Simulation summary

crystal; symmetry; method; calculated band gap [eV]
Li4Fe4P2SbAs; I4mm; GGA-PBEsol; 0.00